Computed values

monoclinic hafnium(IV) oxide, Se_{O}, charge -1, spin 1/2, on the O site with 3 Hf at a mean 2.08 Å, about C1 symmetry, nucleus: Hf with 7 O at 2.05 to 2.27 Å, 3.09 Å from the atom with the most spin; r2SCAN on HSE06 geometries (remark: hardly checked against measurements for such a metal; the orbital term is left out, and may be large; the isotropic part lacks core polarization); isotropic hyperfine coupling constant of ¹⁷⁷Hf: -28.8 MHz; ¹⁷⁷Hf anisotropic hyperfine parameter b (A∥ = a + 2b): 5.30 MHz
ordered Hf0.5Zr0.5O2 [Pc], N_{O}-Sc_{Hf} associate, polar orthorhombic phase, Hf and Zr in alternate (001) planes, charge +3, spin 1/2, on the O site with 2 Hf and 1 Zr at a mean 2.11 Å, about C1 symmetry, nucleus: Hf with 6 O at 2.05 to 2.23 Å and 1 N at 2.30 Å, 2.3 Å from the atom with the most spin; r2SCAN on HSE06 geometries (remark: the isotropic part lacks core polarization); isotropic hyperfine coupling constant of ¹⁷⁷Hf: -10.6 MHz; ¹⁷⁷Hf anisotropic hyperfine parameter b (A∥ = a + 2b): 0.72 MHz